First-principles data

Formula; Space group; System; Method; Lowest optical phonon frequency at Γ (imaginary shown as negative) [cm-1]
Ta3Si; Pm-3n; on the lattice of V3Si; r2SCAN; 117.6